PBEsol predicts that ordered W1.5Mo1.5Rh in P-4m2 (remark: doubtful) has a DOS near EF (about ±0.2 eV) of 1.062 states/eV per atom.